Simulation summary

LiNiSb₂(10-12) surface [P-3m1, no. 164], nonmagnetic calculation by DFT (r2SCAN) → surface energy 0.60 J/m²
Y₂InSe(010) surface [Cmcm, no. 63] by r2SCAN+rVV10 → surface energy 0.79 J/m²
MgCu₂Ga₃(001) surface [Immm, no. 71] by DFT (r2SCAN) → surface energy 0.91 J/m²
VFe₂B₄(001) surface [Immm, no. 71] by DFT (r2SCAN) → surface energy 2.38 J/m²